Calculations on rhombohedral diantimony tritelluride (Sb2Te3) (R-3m, No. 166) (at 4.5 GPa) with SevenNet-0+D3(BJ) (machine-learned potential) yield an elastic stiffness c44 of 30.77 GPa.